{"compound": "CH2ClF", "space_group": "P21", "method": "rev-vdW-DF2", "theoretical density [g/cm3]": 1.70, "decomposition energy ΔE_d (compound minus competing phases) [meV/atom]": 226}
{"compound": "RuNb₂O₅ (ruthenium niobium oxide)", "space_group": "Imm2", "method": "r²SCAN", "theoretical density [g/cm3]": 5.17, "decomposition energy ΔE_d (compound minus competing phases) [meV/atom]": 378, "crystal binding energy relative to isolated atoms [eV/atom]": 6.32}
{"compound": "LaAgSb2O5", "space_group": "P21/c", "method": "r2SCAN+rVV10", "theoretical density [g/cm3]": 6.82, "decomposition energy ΔE_d (compound minus competing phases) [meV/atom]": 91, "crystal binding energy relative to isolated atoms [eV/atom]": 4.98, "electronic density of states at the Fermi level N(E_F) [per eV per atom]": 0.17}
{"compound": "Cu2IrO5", "space_group": "Pnna", "method": "r²SCAN", "theoretical density [g/cm3]": 8.12, "crystal binding energy relative to isolated atoms [eV/atom]": 4.34, "electronic density of states at the Fermi level N(E_F) [per eV per atom]": 0.498}